First-principles data

Q: What does NEVPT2 give for BaY2MgO5 (Immm, No. 71)?
A: The position of the ³T_2(³F) band of Ni²⁺ is 1.08 eV, the ³T1(F) crystal-field transition energy of divalent nickel is 2.11 eV and the Ni²⁺ ³T_1(P) band position is 3.67 eV.